First-principles data

We ran DFT-PBEsol on Sn3SiO8 [P2/m] and found that its unit cell dimension a is 4.606 Å, its cell length b is 3.099 Å, its c is 9.315 Å, its theoretical density is 6.398 g/cc, its mean NN distance is 1.943 Å and its β angle of the conventional unit cell is 91.06 deg.

When Zr3Cd [No. 221] is calculated with PBEsol+SOC, the calculated bandgap is 0.00 eV.

When VAlO3 [No. 161] (ISPIN = 1) is calculated with DFT-PBEsol (remark: doubtful: it includes the strain energy of another functional's geometry), the total energy referenced to the ferromagnetically initialised calculation is 529.0 meV per V atom.

When NaCuH2Te2 [Pccm] is calculated with DFT-PBE, the atomic volume is 25.4 Å³/atom.